Formula & Space group & System & Method & Remark & Result \\
\hline
AsSI & P-1 & - & rVV10 & - & directional harmonic mean hole mass ⟨1/m_h*⟩⁻¹ 0.787 m_0; Voigt–Reuss–Hill shear modulus 6.29 GPa; VRH Young's modulus 16.65 GPa; VRH Poisson's ratio 0.324 \\
Pb4SSeTe2 & No. 74 & shear strain of +3% between the [010] and [001] directions & r2SCAN meta-GGA & - & directional harmonic mean hole mass ⟨1/m_h*⟩⁻¹ 0.134 m_0; strain energy per atom 1.501 meV atom⁻¹; shearing stress 0.511 GPa \\
Cd2Mg2S3Se & No. 160 & at the lattice parameters of Mg2Zn2S3Se & DFT (PBEsol) & - & directional harmonic mean hole mass ⟨1/m_h*⟩⁻¹ 0.465 m_0; median optical transition energy 6.397 eV \\
C16H4Br4N4 & P-1 & - & DFT-LDA & doubtful & directional harmonic mean hole mass ⟨1/m_h*⟩⁻¹ 1.166 m_0 \\
La2YCu3O6 & C2/m & +1.5% biaxial strain in the (001) plane & DFT-LDA & - & directional harmonic mean hole mass ⟨1/m_h*⟩⁻¹ 1.655 m_0 \\
AlBaGeH & No. 156 & - & DFT (PBEsol) & - & directional harmonic mean hole mass ⟨1/m_h*⟩⁻¹ 0.608 m_0 \\
TeOI2 & P21/c & at 1 GPa & rev-vdW-DF2 & - & directional harmonic mean hole mass ⟨1/m_h*⟩⁻¹ 0.902 m_0 \\
Ge6Se8Sn & No. 148 & shear strain of +3.6% between the [1-100] and [0001] directions & LAK & doubtful & directional harmonic mean hole mass ⟨1/m_h*⟩⁻¹ 0.949 m_0 \\